Calculated properties

formula; space group; case; method; remark; result
SrCuSi4O10; P4/ncc; Sr migration by the vacancy mechanism, charge: 2, path: the easiest; HSE06 on a learned potential's paths; -; barrier height for migration 2.81 eV
tetragonal Ca₁₀Si₆F(112) surface; I4̄2m; Ca termination above 2 Ca; r²SCAN; -; electron work function 2.64 eV
YAg(CO3)2; C2/c; (001) surface, ending in O over O and CO, from the bulk band edges; r²SCAN; -; E_vac − E_CBM 3.49 eV
tetragonal Y₄Si₂O₇S₃; I4₁/amd; Sm replacing Y, 16h site at (0, 0.01, 0.34), under the most favorable growth conditions for the defect; r2SCAN with HSE06 band edges; -; energy of defect formation with the Fermi level at the gap centre 0.03 eV
spinel ZnSc₂O₄(111) surface; -; a half-occupied layer of Sc termination above Zn, from the bulk band edges; r²SCAN; -; E_vac − E_CBM 0.78 eV
cubic NiCoCr₄S₈(110) surface; F4̄3m; NiCoCr₂S₄ termination above 2 S; r²SCAN; -; electron work function 5.53 eV
hexagonal Tb₃CuSnS₇; P6₃; Al replacing Sn, Δμ at the growth limit of lowest defect ΔHf; r2SCAN with HSE06 band edges; further charges may be stable; energy of defect formation with the Fermi level at the gap centre 0.08 eV
MgSi₀.₇₅Ge₀.₂₅P₂; I4̄2d; random solid solution; r²SCAN; -; "mixing enthalpy ΔH_mix 0.6 meV per atom; mixing enthalpy interaction parameter 0.014 eV per shared site; theoretical density 2.46 g cm⁻³; relative volume deviation from Vegard's law 0.0 %"
monoclinic LiInW₂O₈(110) surface; C2/c; O termination above O, from the bulk band edges; r²SCAN; -; E_vac − E_CBM 5.31 eV
orthorhombic Sc₄SiS₂(130) surface; Cmcm; ScSi termination above 2 Sc; r²SCAN; -; electron work function 3.43 eV
Cu2ZnGeSe2S2; Fmm2; (100) surface, ending in half a plane of Cu2S2 over ZnGeSe2, from the bulk band edges; r²SCAN; -; E_vac − E_CBM 4.97 eV
sillimanite (Al₂SiO₅); -; (210) slab, a half-occupied layer of AlO termination above a half-occupied layer of O, a half-occupied layer of O, a half-occupied layer of SiO₂, a half-occupied layer of Al, a half-occupied layer of SiO₂, a half-occupied layer of O, a half-occupied layer of O, AlO, Al, a half-occupied layer of AlO and O, from the bulk band edges; r²SCAN; -; E_vac − E_VBM 8.01 eV